Computed values

Formula & Case & Functional & Remark & Result \\
\hline
added fluorine atom in amorphous Hf₄₁Si₁₁N₄₈ & in one cell, at the highest saddle of the easiest endless path, with nearby atoms Hf 2.04, Hf 2.20, Hf 2.27, N 2.31 Å away, without zero-point energy & RPBE on rescaled r2SCAN geometries & not checked against measurements; for H in metallic glasses such barriers are mostly above the measured ones; a learned potential made the glass & permeation activation energy (per atom, referenced to gas-phase F₂) -2.01 eV; activation barrier for diffusion 2.25 eV \\
added fluorine atom in amorphous Ta₄N & in one cell, at the highest saddle of the easiest endless path, with nearby atoms Ta 2.15, Ta 2.17, Ta 2.23, Ta 2.30 Å away, without zero-point energy & r2SCAN & not checked against measurements; for H in metallic glasses such barriers are mostly above the measured ones; a learned potential made the glass & permeation activation energy (per atom, referenced to gas-phase F₂) -1.31 eV \\
an extra B atom in amorphous Ti37Al27C36 & in one cell, at the highest saddle of the easiest endless path, with nearby atoms Al 2.01, Al 2.03, Al 2.20, Al 2.29, Ti 2.29 Å away, without zero-point energy & PBEsol on rescaled r2SCAN geometries & not checked against measurements; for H in metallic glasses such barriers are mostly above the measured ones; a learned potential made the glass & activation energy of permeation per atom, relative to α-rhombohedral B 1.73 eV \\
added boron atom in amorphous WN & in one cell, at the highest saddle of the easiest endless path, with nearby atoms N 1.46, W 2.07, W 2.15, W 2.39 Å away, without zero-point energy & PBEsol on rescaled r2SCAN geometries & not checked against measurements; an unconverged hop may be higher; for H in metallic glasses such barriers are mostly above the measured ones; a learned potential made the glass & activation energy of permeation per atom, relative to α-rhombohedral B 1.78 eV \\
an extra F atom in amorphous Ti42C17N41 & mean over cells, without zero-point energy & r2SCAN & not checked against measurements; a cell of the glass isn't fully settled; the settled glass's own saddles weren't calculated, which makes the barrier unsure; for H in metallic glasses such barriers are mostly above the measured ones; a learned potential made the glass & permeation activation energy (per atom, referenced to gas-phase F₂) -1.97 eV \\
added hydrogen atom in amorphous Ru₇₀Ta₃₀ & mean over cells, without zero-point energy & PBEsol on rescaled r2SCAN geometries & the same calculation in r2SCAN missed its lab check on diffusion barriers; for H in metallic glasses such barriers are mostly above the measured ones; a learned potential made the glass & permeation activation energy (per atom, referenced to gas-phase H₂) 0.17 eV; activation barrier for diffusion 0.57 eV \\